Simulation summary

At the HSE06 level, the (010) surface of Tl2Cu2HfS4 (C2/m) (3.7 Å film) shows a theoretical E<sub>g</sub>^dir of 1.699 eV. According to HSEsol, K<sub>2</sub>SCl<sub>4</sub>Br<sub>2</sub> (101) (No. 87) (t<sub>film</sub> = 5.7 Å) has a theoretical E<sub>g</sub>^dir of 3.091 eV. According to HSE06, Sc<sub>2</sub>Ge<sub>2</sub>Se<sub>5</sub> (No. 8) has a theoretical E<sub>g</sub>^dir of 1.866 eV. At the HSE06+D3(BJ) level, a nanosheet of UB<sub>2</sub>O<sub>6</sub> (No. 5) (3-layer) shows a theoretical E<sub>g</sub>^dir of 4.721 eV. According to WC, NaMg<sub>2</sub>AlS<sub>4</sub> (100) (No. 121) (t<sub>film</sub> = 15.0 Å) has a theoretical E<sub>g</sub>^dir of 2.173 eV. At the HISS+SOC level, the (010) surface of BaCa3Ge2 (Pmc21) (9.0 Å film) shows a theoretical E<sub>g</sub>^dir of 0.606 eV. At the LDA level, Ga<sub>2</sub>O<sub>3</sub> (010) (No. 60) (t<sub>film</sub> = 10.0 Å) shows a theoretical E<sub>g</sub>^dir of 1.033 eV. Experiment gives bulk Ga2O3 (β, C2/m) a smallest direct gap of 4.9 eV (ARPES). According to HSE06, Ag<sub>2</sub>PdO<sub>2</sub> (010) (No. 71) (t<sub>film</sub> = 4.5 Å) has a theoretical E<sub>g</sub>^dir of 0.434 eV. At the r²SCAN level, the (001) surface of CaCO3 (P-1) (12.5 Å film) shows a theoretical E<sub>g</sub>^dir of 5.327 eV. At the HSE06 level, LaCuO<sub>3</sub> (No. 40) shows a theoretical E<sub>g</sub>^dir of 2.708 eV. At the r2SCAN+D4 level, a sheet of InGaSe2 (C2/m) (1 layer) shows a theoretical E<sub>g</sub>^dir of 2.200 eV. According to HSE06, ordered In<sub>0.25</sub>Al<sub>0.75</sub>N (11-20) (No. 160) (t<sub>film</sub> = 6.4 Å) has a theoretical E<sub>g</sub>^dir of 2.512 eV. At the HISS level, a (110) slab of Rb<sub>2</sub>TeO<sub>2</sub>F<sub>4</sub> (~10 Å slab cut parallel to the {10-10} planes of the hexagonal parent structure) shows a theoretical E<sub>g</sub>^dir of 6.077 eV. According to HSE06, the (11-20) surface of LiCaGaF6 (P312) (10.2 Å film) has a theoretical E<sub>g</sub>^dir of 7.571 eV. According to sX-LDA, a nanosheet of Hf<sub>2</sub>SnS<sub>4</sub>Se<sub>2</sub> (No. 8) (2-layer) has a theoretical E<sub>g</sub>^dir of 1.625 eV. At the vdW-DF3-opt1 level, K<sub>2</sub>Pt (110) (No. 225) (t<sub>film</sub> = 10.6 Å) shows a theoretical E<sub>g</sub>^dir of 1.162 eV. At the r²SCAN level, In<sub>5</sub>NAs<sub>3</sub>Sb (11-20) (No. 160) (t<sub>film</sub> = 4.2 Å) shows a theoretical E<sub>g</sub>^dir of 1.726 eV. According to HSE06, LiLuTe<sub>2</sub> (11-20) (No. 164) (t<sub>film</sub> = 8.4 Å) has a theoretical E<sub>g</sub>^dir of 2.505 eV. According to HSE06, Ga<sub>4</sub>GeSb<sub>2</sub>Te (100) (No. 121) (t<sub>film</sub> = 6.0 Å) has a theoretical E<sub>g</sub>^dir of 0.685 eV. According to HSE06, the (100) surface of Pb4Se3Te (Imm2) (9.3 Å film) has a theoretical E<sub>g</sub>^dir of 0.887 eV. According to LDA, a sheet of Zr2Se3Te (Cc) (1 layer) has a theoretical E<sub>g</sub>^dir of 0.170 eV. At the HSE06 level, Na<sub>4</sub>BaAs<sub>2</sub> (No. 166) shows a theoretical E<sub>g</sub>^dir of 1.211 eV. According to HISS, a sheet of AsSBr (P21/m) (3 layers) has a theoretical E<sub>g</sub>^dir of 2.315 eV. According to HISS, RbSnInCl<sub>6</sub> (11-20) (No. 149) (t<sub>film</sub> = 10.6 Å) has a theoretical E<sub>g</sub>^dir of 4.635 eV.